First-principles data

When a C atom (bonded to 2 H, C and S) of intact adsorbed BuSH on bare (101) surface of anatase TiO2 (adsorbed at a surface density of 0.86 × 10¹⁴ per cm²) is calculated with PBEsol ΔSCF on r²SCAN+rVV10 geometries (remark: not checked against measurements), the core-level C 1s binding-energy shift (relative to C bonded to 2 H, C and S in gaseous BuSH) is -0.46 eV.
We ran PBEsol ΔSCF on r²SCAN+rVV10 geometries on a C atom (in a molecule with no bond to the surface; bonded to H and 2 C; one of 5 alike) of intact adsorbed benzaldehyde on OH-terminated α-cristobalite SiO2(101) bearing 4.9 single Si–OH groups per square nanometer (adsorbed at a surface density of 0.61 × 10¹⁴ per cm²) (remark: not checked against measurements) and found that its core-level C 1s binding-energy shift (relative to C bonded to H and 2 C in gaseous benzaldehyde, a mean over 5 such atoms) is -0.23 eV.
We ran HSE06 ΔSCF on r²SCAN+rVV10 geometries on a C atom (in C6H14AlO2; bonded to 3 H and C; one of 4 alike) of the adsorbed product of the step O-H* + Al(OiPr)3 → O-Al(OiPr)2* + iPrOH on hydroxylated α-Al2O3 (0001) facet with bridge-bonded OH at a surface concentration of 15.3/nm² (adsorbed at a surface density of 0.73 × 10¹⁴ per cm²) (remark: not checked against measurements; the product may have lower forms) and found that its core-level C 1s binding-energy shift (relative to C bonded to 3 H and C in gaseous Al(OiPr)3) is -1.49 eV.
We ran r²SCAN ΔSCF on r²SCAN+rVV10 geometries on a C atom (in C2H6Al; bonded to 3 H and Al; C-Al 1.97 Å) of the adsorbed product of the step AlMe3 → AlMe2* + Me* on clean GaAs(110) surface (adsorbed at a surface density of 0.74 × 10¹⁴ per cm²) (remark: not checked against measurements; the product may have lower forms) and found that its C 1s XPS chemical shift vs. gas-phase Al(CH3)3 (its C bonded to 3 H and Al) is -1.09 eV, its initial-state C 1s binding-energy shift vs. C bound to 3 H and Al in gas-phase trimethylaluminum is 0.98 eV and its final-state part of the C 1s binding-energy shift vs. C bonded to 3 H and Al in gas-phase TMA is -2.07 eV.
When a C atom (bonded to 3 H and N; one of 4 alike) of intact adsorbed Mo(NtBu)2(NMe2)2 on uncovered (110) face of molybdenum (adsorbed at a surface density of 0.65 × 10¹⁴ per cm²) is calculated with r²SCAN ΔSCF on r²SCAN+rVV10 geometries (remark: not checked against measurements; at best metastable, as a reacted form is lower), the core-level C 1s binding-energy shift (relative to C bonded to 3 H and N in gaseous Mo(NtBu)2(NMe2)2, after adding the adsorbate-free surface's work function) is -0.67 eV, the initial-state part of the C 1s shift (relative to C bonded to 3 H and N in gaseous Mo(NtBu)2(NMe2)2, after adding the adsorbate-free surface's work function) is 1.79 eV and the final-state (screening) part of the C 1s shift (relative to C bonded to 3 H and N in gaseous Mo(NtBu)2(NMe2)2, after adding the adsorbate-free surface's work function) is -2.46 eV.
We ran PBEsol ΔSCF on r²SCAN+rVV10 geometries on a C atom (in C5MoO5; bonded to O, and to 3 Pt of the surface) of reacted Mo(CO)6 (split into C5MoO5 (on Pt) and CO (on Pt)) on uncovered (111) face of platinum (adsorbed at a surface density of 0.94 × 10¹⁴ per cm²) (remark: not checked against measurements; other products may be lower) and found that its C 1s core-level shift (work function of the adsorbate-free surface added) with respect to C bound to O and Mo in gaseous molybdenum hexacarbonyl is -1.65 eV.
We ran PBEsol ΔSCF on r²SCAN+rVV10 geometries on a C atom (bonded to 3 F and C; one of 2 alike) of intact adsorbed hexafluoroacetylacetone (enol) on hydroxylated monoclinic ZrO2(-111), with 4.5 bridging OH per nm² (coverage 0.75 per nm²) (remark: not checked against measurements; at best metastable, as a reacted form is lower; a bond of the surface opens) and found that its C 1s binding energy shift referenced to gas-phase 1,1,1,5,5,5-hexafluoro-2,4-pentanedione (C bonded to 3 F and C), mean over 2 such atoms is -2.07 eV.
We ran r²SCAN ΔSCF on r²SCAN+rVV10 geometries on a C atom (bonded to O and Ru, and to 3 W of the surface; one of 2 alike) of intact adsorbed tricarbonyl(1,3-cyclohexadiene)ruthenium on uncovered (110) face of tungsten (adsorbed at a surface density of 0.88 × 10¹⁴ per cm²) (remark: not checked against measurements; partly dissociated, with a bond stretched by over 18%) and found that its core-level C 1s binding-energy shift (relative to C bonded to O and Ru in gaseous Ru(chd)(CO)3, after adding the adsorbate-free surface's work function) is -3.48 eV, its initial-state part of the C 1s shift (relative to C bonded to O and Ru in gaseous Ru(chd)(CO)3, after adding the adsorbate-free surface's work function) is -0.08 eV and its final-state (screening) part of the C 1s shift (relative to C bonded to O and Ru in gaseous Ru(chd)(CO)3, after adding the adsorbate-free surface's work function) is -3.40 eV.
When a C atom (in CH3; bonded to 3 H, and to 3 Co of the surface) of reacted AlHMe2 (split into CH3Al (on Co), H (on Co) and CH3 (on Co)) on uncovered (0001) face of cobalt (adsorbed at a surface density of 1.19 × 10¹⁴ per cm²) is calculated with PBEsol ΔSCF on r²SCAN+rVV10 geometries (remark: not checked against measurements; other products may be lower), the core-level C 1s binding-energy shift (relative to C bonded to 3 H and Al in gaseous AlHMe2, after adding the adsorbate-free surface's work function) is -0.70 eV.
When a C atom (in C5H9O2; bonded to 3 H and C; one of 3 alike) of reacted tBuCOOH (split into C5H9O2 (on Ti) and H (on Ti)) on clean TiN(100) surface (adsorbed at a surface density of 0.86 × 10¹⁴ per cm²) is calculated with PBEsol ΔSCF on r²SCAN+rVV10 geometries (remark: not checked against measurements; other products may be lower; the hole is probably overscreened in this small cell; a charge-transfer final state, so the main line may lie higher), the core-level C 1s binding-energy shift (relative to C bonded to 3 H and C in gaseous tBuCOOH, a mean over 3 such atoms, after adding the adsorbate-free surface's work function) is -2.09 eV.
When a C atom (bonded to 2 F, and to 2 Ru of the surface) of intact adsorbed CF2 on ruthenium (0001) bearing a complete H adlayer in the fcc positions (adsorbed at a surface density of 0.99 × 10¹⁴ per cm²) is calculated with PBEsol ΔSCF on r²SCAN+rVV10 geometries (remark: not checked against measurements; at best metastable, as a reacted form is lower; a bond of the surface opens), the XPS chemical shift of C 1s vs. C bonded to 2 F in CF2(g) (adsorbate-free surface work function added) is -5.84 eV.
We ran r²SCAN ΔSCF on a substitutional Pt dopant (Pt_C) in cubic diamond (C) (charge 0, atom: C with 4 C at 1.53 to 1.59 Å, 2.7 Å from the defect) (remark: such values missed their lab check; the ground state's spin is unsure; one k-point can split like atoms by about 0.3 eV) and found that its ΔEB(C 1s) relative to the perfect crystal is 0.22 eV, its initial-state component of the carbon 1s XPS chemical shift, referenced to the defect-free host is 0.37 eV and its core-hole screening component of the carbon 1s XPS chemical shift vs. the defect-free crystal is -0.15 eV.